Computed values

CB electrons in PdP₂ [No. 15] was studied in HSE06 + spin-orbit coupling, where its maximum power factor per unit relaxation time (PF/τ) at 300 K equals 13 ×10¹⁰ W/(m K² s), its maximum power factor per unit relaxation time (PF/τ) at 600 K equals 43 ×10¹⁰ W/(m K² s) and its maximum power factor per unit relaxation time (PF/τ) at 900 K equals 80 ×10¹⁰ W/(m K² s).

Within r2SCAN meta-GGA, NiGe [P63/mmc] is found to have a vibrational free energy at 50 K of 33 meV atom⁻¹, a vibrational free energy at 100 K of 29 meV atom⁻¹, a vibrational free energy at 200 K of 12 meV atom⁻¹, a vibrational free energy at 298 K of -16 meV atom⁻¹, a vibrational free energy at 600 K of -145 meV atom⁻¹ and a vibrational free energy at 1000 K of -375 meV atom⁻¹.

Within r2SCAN meta-GGA, ordered Ba₀.₅Sr₀.₅F₂ [No. 141] is found to have an average on-site harmonic force constant for barium of 129 N/m, an average on-site harmonic force constant for strontium of 116 N/m and an average on-site harmonic force constant for fluorine of 64 N/m.

SrCaTi₂Ge₂O₁₀ [No. 4] (at 300 kelvin) was studied in r2SCAN meta-GGA, where its ω at 50% κ_ph accumulation (100 nm grains) equals 82 cm⁻¹ and its ω at 90% κ_ph accumulation (100 nm grains) equals 379 cm⁻¹.

ordered Cs₀.₅Li₀.₅F [No. 15] was studied in r2SCAN meta-GGA, where its per-axis rms displacement of Cs atoms from equilibrium at 298 K equals 0.144 Å, its per-axis rms displacement of Li atoms from equilibrium at 298 K equals 0.133 Å and its per-axis rms displacement of F atoms from equilibrium at 298 K equals 0.156 Å.

Within r2SCAN + spin-orbit coupling, CB electrons in CuSi₂P₃ [No. 44] (remark: The undoped crystal's own electrons and holes change the coefficient by 10 μV/K or more up to 10²⁰ per cm³ at 300 K, up to 10²⁰ at 600 K and up to 10²⁰ at 900 K, and the second set's often at heavier doping and lower temperature too. Those values hang on the overlap, and on giving electrons and holes the same relaxation time. r2SCAN can close a real gap. HSE06 gives these bands a gap of 0.27 eV) is found to have a Seebeck coefficient at 300 K and a carrier concentration of 1e+18 cm⁻³ of -11 μV K⁻¹, a Seebeck coefficient at 300 K and a carrier concentration of 1e+19 cm⁻³ of -20 μV K⁻¹, a Seebeck coefficient at 300 K and a carrier concentration of 1e+20 cm⁻³ of -76 μV K⁻¹ and a Seebeck coefficient at 300 K and a carrier concentration of 1e+21 cm⁻³ of -44 μV K⁻¹.

chalcopyrite MgSnP₂ was studied in r2SCAN meta-GGA, where its Fröhlich α (electrons) equals 0.216, its electron-polaron binding energy E_b equals 9.5 meV, its electron polaron effective mass equals 0.18 m0, its Fröhlich polaron coupling constant for holes equals 0.376, its E_b (hole polaron) equals 17 meV and its average LO phonon energy equals 44 meV.

Within r2SCAN meta-GGA, ordered In₀.₅Ga₀.₅F₂ [No. 15] is found to have a phonon cutoff frequency of 599 cm⁻¹, a centroid of the phonon DOS of 243 cm⁻¹, a Debye temperature Θ_D based on the mean phonon frequency ⟨ω⟩ of 466 K, a width of the largest phonon bandgap of 0 cm⁻¹, a zero-point energy correction of 45.2 meV atom⁻¹ and a c_V(298 K) of 0.498 J/(g K).